DFT results

Formula, Case, Method, Remark, Ferroelectric switching barrier [meV per formula unit], "Energy of the switched state relative to the initial state, with the dopant sites unchanged [meV per formula unit]", Half of the polarisation reversal 2P_s along the c-axis [μC/cm2]
hexagonal wurtzite ZnO with 2.08% anion-site S doping, "stress-free conditions, Zn48O47S computational cell, concerted polarization reversal of the whole cell via the layered hexagonal geometry", PBEsol, not checked against measurements, 128.0, 0.0, 85.1